Crystal	Symmetry	Method	Remark	Highest zone-center phonon frequency [cm-1]
BaSrCoNiO6	F-43m	r2SCAN	doubtful; without LO-TO splitting	469